DFT results

At the GGA-PBE level, PtNiCu$_2$ [#25] shows a V/N of 12.7 Å³/atom.

According to r²SCAN, Si$_4$CSn$_3$ [#6] (at 0.5 GPa) has a V/N of 21.8 Å³/atom.